{"formula": "gas-phase dissociative electron attachment e⁻ + Rh(NMe2)3 → Rh(NMe2)2 + NMe2⁻", "xc": "PBE0-D3(BJ)//ωB97X-D3(BJ)", "remark": "not checked against measurements", "thermochemical reaction threshold ΔE(0 K) [eV]": 2.00}
{"formula": "electron-impact fragmentation of HfO(OH)2 gas into the positive ion HfO(OH)⁺ and the negative ion OH⁻", "xc": "r2SCAN-D4//ωB97X-D3(BJ)", "remark": "not checked against measurements", "thermochemical reaction threshold ΔE(0 K) [eV]": 10.73}
{"formula": "gas-phase dissociative electron attachment e⁻ + MnCp2 → MnCp + Cp⁻", "xc": "PBE0-D3(BJ)//ωB97X-D3(BJ)", "remark": "not checked against measurements; a ground state's spin is unsure", "thermochemical reaction threshold ΔE(0 K) [eV]": 0.77}
{"formula": "gas-phase dissociative electron attachment e⁻ + MoCpBr2 → MoBr2⁻ + Cp", "xc": "r2SCAN-D4//ωB97X-D3(BJ)", "remark": "not checked against measurements", "thermochemical reaction threshold ΔE(0 K) [eV]": 1.17}
{"formula": "ion-pair production in the gas phase (e + CHF2CF2 → C2HF3⁺ + F⁻ + e)", "case": "parent molecule: 1,1,2,2-tetrafluoroethyl radical", "xc": "r2SCAN-D4//ωB97X-D3(BJ)", "remark": "not checked against measurements", "thermochemical reaction threshold ΔE(0 K) [eV]": 9.11}
{"formula": "gas-phase DEA channel In(NH3) + e⁻ → In⁻ + NH3", "xc": "B2GP-PLYP-D3(BJ)//ωB97X-D3(BJ)", "remark": "not checked against measurements; an atom's spin-orbit lowering may be too small", "thermochemical reaction threshold ΔE(0 K) [eV]": 0.04}
{"formula": "the gas-phase dissociative electron attachment e⁻ + CH3CF=CH2 → CH2=CF⁻ + CH3", "case": "parent molecule: 2-fluoropropene", "xc": "CCSD(T)//ωB97X-D3(BJ)", "remark": "not checked against measurements", "thermochemical reaction threshold ΔE(0 K) [eV]": 3.00}
{"formula": "the gas-phase dissociative electron attachment e⁻ + HfBr(NMe2)3 → HfBr(NMe2)2⁻ + NMe2", "xc": "r2SCAN-D4//ωB97X-D3(BJ)", "remark": "not checked against measurements", "thermochemical reaction threshold ΔE(0 K) [eV]": 3.66}
{"formula": "reaction (CF3)2CHOH(g) + e⁻ → (CF3)2COH⁻(g) + H(g)", "case": "parent molecule: hexafluoroisopropanol", "xc": "r2SCAN-D4//ωB97X-D3(BJ)", "remark": "not checked against measurements", "thermochemical reaction threshold ΔE(0 K) [eV]": 1.92}
{"formula": "gas-phase dissociative ionization e⁻ + Ta(NtBu)(NMe2) → Ta(NMe2) + NtBu⁺ (rearranged) + 2 e⁻", "xc": "B2GP-PLYP-D3(BJ)//ωB97X-D3(BJ)", "remark": "not checked against measurements; spin-contaminated", "thermochemical reaction threshold ΔE(0 K) [eV]": 12.29}
{"formula": "gas-phase ion-pair formation e⁻ + SiCpCl2 → SiCl2⁻ + Cp⁺ + e⁻", "xc": "r2SCAN-D4//ωB97X-D3(BJ)", "remark": "not checked against measurements", "thermochemical reaction threshold ΔE(0 K) [eV]": 8.25}
{"formula": "dissociative ionization of gas-phase RuOF2 by electron impact to give RuOF⁺ + F + 2e⁻", "xc": "CCSD(T)//ωB97X-D3(BJ)", "remark": "not checked against measurements; some of this molecule's thresholds have a large triples correction", "thermochemical reaction threshold ΔE(0 K) [eV]": 13.32}
{"formula": "the gas-phase dissociative ionization e⁻ + SnCl3(NEt2) → SnCl2(NEt2)⁺ (as loosely held pieces) + Cl + 2 e⁻", "xc": "PBE0-D3(BJ)//ωB97X-D3(BJ)", "remark": "not checked against measurements", "thermochemical reaction threshold ΔE(0 K) [eV]": 9.35}
{"formula": "the gas-phase dissociative ionization e⁻ + CO2 → CO + O⁺ + 2 e⁻", "xc": "ωB97M-V//ωB97X-D3(BJ)", "remark": "not checked against measurements; unsure, as CCSD(T) disagrees", "thermochemical reaction threshold ΔE(0 K) [eV]": 19.23}
{"formula": "electron-impact ion-pair formation from gas-phase MoBr2(CO) producing MoBr2⁻ and CO⁺", "xc": "B2GP-PLYP-D3(BJ)//ωB97X-D3(BJ)", "remark": "not checked against measurements", "thermochemical reaction threshold ΔE(0 K) [eV]": 12.59}
{"formula": "ionizing collision of an electron with a free CF3CH2CHF2 molecule producing CHF2CHCF3 + H⁺ + 2e", "case": "parent molecule: 1,1,1,3,3-pentafluoropropane", "xc": "r2SCAN-D4//ωB97X-D3(BJ)", "thermochemical reaction threshold ΔE(0 K) [eV]": 17.81}
{"formula": "the gas-phase dissociative electron attachment e⁻ + Co(SiCl3)(CO) → Co(SiCl3)⁻ + CO", "xc": "ωB97M-V//ωB97X-D3(BJ)", "remark": "not checked against measurements; a ground state's spin is unsure", "thermochemical reaction threshold ΔE(0 K) [eV]": -0.24}
{"formula": "ionizing collision of an electron with a free ZnH(OH) molecule producing Zn(OH) + H⁺ + 2e", "xc": "ωB97M-V//ωB97X-D3(BJ)", "remark": "not checked against measurements", "thermochemical reaction threshold ΔE(0 K) [eV]": 16.95}
{"formula": "gas-phase dissociative ionization e⁻ + GeMe2(OMe) → GeMe(OMe) + CH3⁺ + 2 e⁻", "xc": "PBE0-D3(BJ)//ωB97X-D3(BJ)", "remark": "not checked against measurements", "thermochemical reaction threshold ΔE(0 K) [eV]": 11.59}
{"formula": "ion-pair production in the gas phase (e + IrI2 → IrI⁺ + I⁻ + e)", "xc": "ωB97M-V//ωB97X-D3(BJ)", "remark": "not checked against measurements", "thermochemical reaction threshold ΔE(0 K) [eV]": 8.32}
{"formula": "ion-pair production in the gas phase (e + MoO2S → MoOS⁺ + O⁻ + e)", "xc": "ωB97M-V//ωB97X-D3(BJ)", "remark": "not checked against measurements", "thermochemical reaction threshold ΔE(0 K) [eV]": 12.48}
{"formula": "electron-impact fragmentation of RuO(OH) gas into the positive ion RuO⁺ and the negative ion OH⁻", "xc": "CCSD(T)//ωB97X-D3(BJ)", "remark": "not checked against measurements; some of this molecule's thresholds have a large triples correction; a ground state's spin is unsure; spin-contaminated", "thermochemical reaction threshold ΔE(0 K) [eV]": 10.71}
{"formula": "gas-phase ion-pair formation e⁻ + ZnMe(nPr) → ZnMe⁻ + nPr⁺ (rearranged) + e⁻", "xc": "ωB97M-V//ωB97X-D3(BJ)", "remark": "not checked against measurements", "thermochemical reaction threshold ΔE(0 K) [eV]": 9.20}
{"formula": "ion-pair production in the gas phase (e + ZrF(OH)2 → Zr(OH)2⁺ + F⁻ + e)", "xc": "B2GP-PLYP-D3(BJ)//ωB97X-D3(BJ)", "remark": "not checked against measurements", "thermochemical reaction threshold ΔE(0 K) [eV]": 9.74}
{"formula": "the gas-phase dissociative electron attachment e⁻ + HfI3 → HfI2 + I⁻", "xc": "CCSD(T)//ωB97X-D3(BJ)", "remark": "not checked against measurements", "thermochemical reaction threshold ΔE(0 K) [eV]": 0.68}
{"formula": "the gas-phase dissociative electron attachment e⁻ + TaO(OMe)2 → TaO(OMe) + OCH3⁻", "xc": "CCSD(T)//ωB97X-D3(BJ)", "remark": "not checked against measurements", "thermochemical reaction threshold ΔE(0 K) [eV]": 3.42}
{"formula": "dissociative ionization of gas-phase SeBr2 by electron impact to give SeBr⁺ + Br + 2e⁻", "xc": "CCSD(T)//ωB97X-D3(BJ)", "remark": "not checked against measurements", "thermochemical reaction threshold ΔE(0 K) [eV]": 11.06}
{"formula": "the gas-phase dissociative electron attachment e⁻ + PhNHMe → C7H8N (SMILES C[N]c1ccccc1) + H⁻", "case": "parent molecule: N-methylaniline", "xc": "CCSD(T)//ωB97X-D3(BJ)", "remark": "not checked against measurements", "thermochemical reaction threshold ΔE(0 K) [eV]": 3.05}
{"formula": "reaction Ta(SiCl3)Cl4(g) + e⁻ → Ta(SiCl3)Cl3⁻(g) + Cl(g)", "xc": "B2GP-PLYP-D3(BJ)//ωB97X-D3(BJ)", "remark": "not checked against measurements", "thermochemical reaction threshold ΔE(0 K) [eV]": 1.29}
{"formula": "gas-phase ion-pair formation e⁻ + NHSiMe3 → SiMe3⁺ + NH⁻ + e⁻", "case": "parent molecule: trimethylsilylaminyl radical", "xc": "ωB97M-V//ωB97X-D3(BJ)", "remark": "not checked against measurements", "thermochemical reaction threshold ΔE(0 K) [eV]": 9.75}
{"formula": "MgI + Cl⁻ channel of DEA to gaseous MgClI", "xc": "r2SCAN-D4//ωB97X-D3(BJ)", "remark": "not checked against measurements", "thermochemical reaction threshold ΔE(0 K) [eV]": 1.08}
{"formula": "the gas-phase dissociative ionization e⁻ + InMeF2 → InF2⁺ + CH3 + 2 e⁻", "xc": "B2GP-PLYP-D3(BJ)//ωB97X-D3(BJ)", "remark": "not checked against measurements", "thermochemical reaction threshold ΔE(0 K) [eV]": 11.72}